DFT results

4H-carborundum, point defect Mg_{Si}, at the 2a Wyckoff position with 4 C nearest neighbours, average distance 1.88 Å
functional: HSE06
remark: a lower state may be missing
photoluminescence linewidth at 300 K for recombination of a conduction-band electron with the defect in charge state -1: 0.44 eV

substitutional F on the O site in amorphous Ga-Zn-O (Ga:Zn = 1:1), +1 charge state, F as fluoride coordinated to one Ga (1.86 Å) and two Zn (2.09, 2.21 Å)
functional: r²SCAN
remark: a learned potential made the glass
highest harmonic wavenumber of the defect with the host atoms frozen: 457 cm^-1
net atomic charge of that F from Bader analysis: -0.78 e

SiO2 on Si(001) (model 4), Si atom (bonded to 4 Si at 2.35 to 2.36 Å; 9.0 Å into the Si from the interface) in a stack
functional: r²SCAN ΔSCF on HSE06 geometries
remark: atoms' shifts narrowly missed their lab check; one small model of the interface; the frozen core made Si's shifts 12% too large in test molecules
E_B − ⟨E_B⟩ for Si 2p (average taken inside the Si layer): 0.00 eV

SiPh(OMe)3 adsorbed on bare RuO2(110), coverage 0.85 × 10¹⁴ cm⁻², molecular state
functional: r²SCAN+rVV10
remark: the slab's magnetism is unchecked; the slab's magnetism is probably much exaggerated; at best metastable, as a reacted form is lower in r2SCAN+rVV10
deformation energy of the surface: 0.12 eV
adsorbate deformation energy: 0.41 eV
interaction energy of the strained adsorbate and surface in the distortion/interaction analysis: -3.24 eV
ΔE_c,nl on adsorption (nonlocal dispersion term): -0.93 eV

the gas-phase dissociative electron attachment e⁻ + Ti(GeH3)Cl3 → Ti(GeH3)Cl2 + Cl⁻
functional: PBE0-D3(BJ)//ωB97X-D3(BJ)
remark: not checked against measurements
thermochemical onset at 0 K: 0.66 eV

atomic F adsorbed on Ru(0001), with a quarter layer of O in hcp hollows (2×2), areal density of adsorbates: 0.99 nm⁻²
functional: r²SCAN+rVV10
net Bader charge of the adsorbate: -0.62 e
adsorbate-induced work-function shift, Δφ: 0.38 eV
adsorbate spin magnetic moment from Hirshfeld partitioning (absolute value): 0.00 μB

first transition state in the aqueous cleavage of the Si-O bond of Si(OSiH3)F2-OSiH3 (a cluster model of SiO2) by two HF, 3 further explicit waters, etchant at 1 mol/L, its parts already together, associative path; at this point: Si-F forms
functional: ωB97M-V/SMD//B3LYP-D4
Wiberg bond order between the central Si and the leaving O: 0.75
IAO atomic charge at the Si centre: 2.02 e
leaving O atom charge (IAO): -1.01 e
Wiberg bond index of the forming Si–F bond: 0.19

Ge1 Mo1 Zr1 in Pnma, DFT-r2SCAN optimised structure, b_0 < a_0 < c_0
functional: r²SCAN + Boltzmann transport with a constant mean free path
remark: not checked against measurements
relative resistivity change in a transverse magnetic field (orbital effect, averaged over three axes, B times mean free path of 100 T nm): 3.2 %
relative resistivity change in a transverse magnetic field (orbital effect, averaged over three axes, B times mean free path of 1000 T nm): 79 %
orbital Δρ/ρ (B ∥ I, three-axis average, Bℓ = 100 T nm): 1.3 %
orbital Δρ/ρ (B ∥ I, three-axis average, Bℓ = 1000 T nm): 26 %

Ba₄Zr₃O₁₀ (Ruddlesden-Popper), fully relaxed, space group I4/mmm
functional: r²SCAN+rVV10
remark: not checked against measurements
Zr effective coordination number: 6
Δr_max(Zr) from the ideal site: 0.05 Å
Δr_max(O) from the ideal site: 0.05 Å

the gas-phase reaction SiH3(NHiPr) → SiH3(NH2) + propene
functional: transition-state theory on r²SCAN-D4//PBE0-D3(BJ)
remark: not checked against measurements
base-10 logarithm of the high-pressure limiting rate constant (in s⁻¹) at 200 °C: -18.3
base-10 logarithm of the high-pressure limiting rate constant (in s⁻¹) at 300 °C: -12.7
base-10 logarithm of the high-pressure limiting rate constant (in s⁻¹) at 400 °C: -8.8

rutile SnO2 in P42/mnm, N on O's site next to a vacancy of O, charge +1, atom: N with 3 Sn at 1.99 to 2.10 Å, part of the defect
functional: r²SCAN ΔSCF
remark: such values missed their lab check
ΔE_B(N 1s) relative to N_O (q = -1): 1.53 eV
N 1s initial-state CLS vs. N_O (q = -1): 1.62 eV
final-state contribution to the N 1s core-level shift relative to N on the O site in charge state -1: -0.09 eV

bixbyite diindium trioxide in Ia3̄, (V_{In} + Hᵢ) complex, charge -1, spin 1/2, on the In site with 6 O at a mean 2.19 Å, about C1 symmetry, nucleus: In with 6 O at 2.09 to 2.21 Å, 2.18 Å from the atom with the most spin
functional: PBEsol on HSE06 geometries
remark: this charge is never the stable one; the isotropic part lacks core polarization
isotropic part of the ¹¹⁵In hyperfine interaction: -116 MHz
anisotropic ¹¹⁵In hyperfine interaction constant b (A∥ = a + 2b): -2.46 MHz

β-phase ZrF₄(1̄11), reaction ZrBr2* + F* + SiBr4(g) → ZrBr3* + SiFBr3(g) at a top Zr atom (originally bonded to 6 F), periodic surface cell, 1.80 nm² in area
functional: HSE06-D3(BJ)//r²SCAN+rVV10
remark: not checked against measurements; a state may be metastable
ligand uptake energy (negative = exothermic): -0.10 eV

interstitial H in amorphous In-Zn oxide (In:Zn = 5:1), 174-atom sample no. 6
functional: DD-PBE0
remark: a learned potential made the glass; not checked against measurements
position of the (+1/-1) defect level below the bottom of the conduction band (energetically most favourable site for each charge, hydride centres only at -1): -1.02 eV
E_C − ε(+1/-1) with each charge state at its lowest-energy site: -0.90 eV

free pair of neutral vanadium and ruthenium atoms, lowest-lying state found, central collision (b = 0), energy in the centre-of-mass frame
functional: scalar-relativistic LDA
remark: not checked against measurements
internuclear separation at closest approach for E = 1000 eV: 0.590 Å
internuclear separation at closest approach for E = 3000 eV: 0.4081 Å

Mo(C₄H₆)(CO)⁺ formation via neutral loss of CO from Mo(C₄H₆)(CO)₂⁺ in the gas phase, ligand: butadiene
functional: ωB97M-V//ωB97X-D3(BJ)
remark: not checked against measurements; far from the other functionals; a ground state's spin is unsure
D(0 K): 1.35 eV

wurtzite aluminium nitride in P6₃mc, point defect C_{Al}
functional: HSE06
remark: a charge may not be stable; the host's gap may be too narrow; this method missed its lab check
transition level ε(+/0) measured from the VBM: 3.95 eV
transition level ε(+/0) measured down from the CBM: 1.65 eV
transition level ε(0/-) measured from the VBM: 4.03 eV
transition level ε(0/-) measured down from the CBM: 1.57 eV

free pair of neutral sodium and calcium atoms, state: lowest found, energy reference: free atoms
functional: scalar-relativistic ωB97M-V
remark: not checked against measurements
interaction potential at an internuclear distance of 2.6 Å: 0.725 eV
interaction potential at an internuclear distance of 2.8 Å: 0.326 eV
interaction potential at an internuclear distance of 3 Å: 0.083 eV
interaction potential at an internuclear distance of 3.25 Å: -0.073 eV

amorphous SiO₂ with an orthorhombic Hf₀.₅Zr₀.₅O₂(100) overlayer, Si atom (bonded to 4 O at 1.58 to 1.67 Å; 1.5 Å from the defect's centre; 0.4 Å into the amorphous SiO2 from the interface) at an O vacancy (charge +2; 0.3 Å into the orthorhombic Hf0.5Zr0.5O2 from the interface) in a stack
functional: HSE06 ΔSCF
remark: atoms' shifts narrowly missed their lab check; one small model of the interface; the alloy is an ordered stand-in; includes a wider rearrangement of the stack; atoms move off their sites; the defect has rebonded away from its first site; the frozen core made Si's shifts 12% too large in test molecules
silicon 2p binding energy minus its average over the interior of the amorphous SiO₂ lacking the defect: 0.10 eV

Sr2Pd2Al in Fdd2, r2SCAN structure, axes c < a < b
functional: PBEsol + Boltzmann transport with a constant mean free path
remark: the same calculation in r2SCAN missed its lab check; the mean Hall coefficient's sign depends on the scattering that is assumed
effective carrier density derived from the magnitude of the averaged Hall coefficient at 295 K: 36.6 ×10²² cm⁻³
Hall mobility per nanometre of carrier mean free path (T = 295 K): 0.0581 cm²/(V s)

bare monoclinic ZrO2(-111), ordered monolayer of the thiol C8H18S (R-SH → RS* + H*, R = octyl, H* on a surface anion), 4.51 molecules per nm², 2 per cell
functional: rev-vdW-DF2
remark: protons moved, so the layer isn't quite the equation's product
n(gauche) for the tail bonds: 0 per cell
number of adsorbate–surface bonds averaged over the molecules: 1 per molecule
mean molecule–substrate sulfur–zirconium bond distance: 2.77 Å

NiAs-type RhBi, r2SCAN lattice parameters and atomic positions
functional: HSE06 + Boltzmann transport with a constant mean free path
remark: not checked against measurements; the lattice has imaginary phonons at 295 K in one or more functionals
relative resistivity change in a transverse magnetic field (orbital effect, averaged over three axes, B times mean free path of 100 T nm): 1.1 %
relative resistivity change in a transverse magnetic field (orbital effect, averaged over three axes, B times mean free path of 1000 T nm): 23 %
orbital Δρ/ρ (B ∥ I, three-axis average, Bℓ = 100 T nm): 0.92 %
orbital Δρ/ρ (B ∥ I, three-axis average, Bℓ = 1000 T nm): 14 %

hydroxylated monoclinic HfO2(-111), with 2.3 terminal OH and 2.3 bridging OH per nm², band of the bend of OH bonded to two Hf (the higher in wavenumber of 2 such; one mode per cell) at the reacting site before the step O-H* + SiMe2(NMe2)2 → O-SiMe2(NMe2)* + HNMe2, 1.3 nm² cell
functional: r²SCAN+rVV10
remark: such values missed their lab check in r2SCAN+rVV10
band position (harmonic approximation): 1088 cm^-1
harmonic frequency with H replaced by D: 789 cm^-1

amorphous TiO2, reaction Ti-O + HF → Ti-F + H-O of one molecule with one Ti-O bond, at one 1.88 Å bond picked for a low transition state, with the attacked Ti bonded to 6 O, and the leaving O to 3 Ti at angles of 94° and 131° to the bond
functional: r²SCAN+rVV10
remark: not checked against measurements; a learned potential made the glass; the search is unsure in glasses with a metal
relative energy ΔE of the reactant complex (free gas + empty glass = 0): -0.40 eV